Relaxed structures from a DFT study of a free-standing 0.45 nm diameter [2-1-10] nanowire of Re (P63/mmc); 3 atoms per repeat

They can include metastable forms, forms that only their symmetry keeps from distorting, and reference structures, such as a clean host or a free molecule. Many lattices were held, and may come from another functional.

A wire (3 Re atoms), relaxed in PBEsol:
3
Lattice="2.7583 0 0 0 14 0 0 -7 12.1244" pbc="T F F"
Re 1.379 3.271 4.765
Re 0 2.581 6.714
Re 1.379 4.648 6.708

A wire (3 Re atoms, spin-polarized), relaxed in r2SCAN:
3
Lattice="2.7583 0 0 0 14 0 0 -7 12.1244" pbc="T F F"
Re 1.379 3.276 4.77
Re 0 2.578 6.716
Re 1.379 4.646 6.701
